{"compound": "TlPbCl₃", "space_group": "No. 62", "system": "on the lattice of TlPbBr3", "method": "GW (G₀W₀@r2SCAN)", "remark": "doubtful: a control may not isolate what it is meant to, or may not be quite as described", "calculated Eg (direct) [eV]": 4.765}